First-principles data

crystal	theory	remark	result
gas-phase abstraction Si(CH3)3(N(CH3)2) + CF3 → Si(CH3)3(N(CH2)(CH3)) + CHF3	CCSD(T)//ωB97X-D3(BJ)	-	enthalpy change from reactants to products at 298 K -67.0 kJ mol⁻¹
the gas-phase ligand exchange NbF5 + In(CH3)3 → Nb(CH3)F4 + In(CH3)2F	ωB97M-V//ωB97X-D3(BJ)	not checked against measurements	enthalpy change from reactants to products at 298 K 38.8 kJ mol⁻¹; ΔrG(100 °C, 1 bar) 36.5 kJ mol⁻¹; ΔrG(200 °C, 1 bar) 35.7 kJ mol⁻¹; ΔrG(300 °C, 1 bar) 34.9 kJ mol⁻¹; ΔrG(400 °C, 1 bar) 34.0 kJ mol⁻¹
BCl(CH3)2 + HCl → BCl2CH3 + CH4 (gas-phase protonolysis)	PW6B95-D3(BJ)//ωB97X-D3(BJ)	-	enthalpy change from reactants to products at 298 K -81.7 kJ mol⁻¹
gas-phase reaction CH2CCHNH2 → CH2CCNH + H2	rev-vdW-DF2//PBE0-D3(BJ)	not checked against measurements	molar enthalpy of reaction at 298 K 114.2 kJ mol⁻¹
the gas-phase silylation IrCl(CO)3 + SiH2Cl2 → Ir(SiHCl2)(CO)3 + HCl	PW6B95-D3(BJ)//ωB97X-D3(BJ)	not checked against measurements	enthalpy change from reactants to products at 298 K 22.0 kJ mol⁻¹
the gas-phase protolysis ScCp2Cl + CH3OH → Sc(CH3O)Cp2 + HCl	PW6B95-D3(BJ)//ωB97X-D3(BJ)	the same calculation in ωB97M-V missed its lab check on transition metals' reaction enthalpies	enthalpy change from reactants to products at 298 K 53.3 kJ mol⁻¹
gas-phase ligand exchange Ta((CH3)3CN)(N(CH3)2)3 + AlH(CH3)2 → TaH((CH3)3CN)(N(CH3)2)2 + Al(N(CH3)2)(CH3)2	PW6B95-D3(BJ)//ωB97X-D3(BJ)	not checked against measurements	enthalpy change from reactants to products at 298 K -2.6 kJ mol⁻¹
SnClF3 + HF → SnF4 + HCl (gas-phase protonolysis)	PW6B95-D3(BJ)//ωB97X-D3(BJ)	-	enthalpy change from reactants to products at 298 K 39.3 kJ mol⁻¹
gas-phase insertion reaction of SiHCl with SnCl2 giving Sn(SiHCl2)Cl	PBE0-D3(BJ)//ωB97X-D3(BJ)	-	enthalpy change from reactants to products at 298 K -168.6 kJ mol⁻¹
gas-phase ligand exchange InCl3 + Si(CH3)3(N(CH3)2) → In(N(CH3)2)Cl2 + SiCl(CH3)3	ωB97M-V//ωB97X-D3(BJ)	not checked against measurements	enthalpy change from reactants to products at 298 K 31.5 kJ mol⁻¹; ΔrG(100 °C, 1 bar) 31.1 kJ mol⁻¹; ΔrG(200 °C, 1 bar) 31.1 kJ mol⁻¹; ΔrG(300 °C, 1 bar) 31.1 kJ mol⁻¹; ΔrG(400 °C, 1 bar) 31.1 kJ mol⁻¹
gas-phase ligand exchange via proton transfer Ta(CH3)3Cl2 + CH3C(O)OH → Ta(CH3C(O)O)(CH3)2Cl2 + CH4	CCSD(T)//ωB97X-D3(BJ)	the same calculation in ωB97M-V missed its lab check on transition metals' reaction enthalpies	enthalpy change from reactants to products at 298 K -161.2 kJ mol⁻¹
homogeneous gas reaction RuCl2(CO)3 + SiCl3 → RuCl(CO)3 + SiCl4 (abstraction route)	CCSD(T)//ωB97X-D3(BJ)	the same calculation in ωB97M-V missed its lab check on transition metals' reaction enthalpies	enthalpy change from reactants to products at 298 K -163.6 kJ mol⁻¹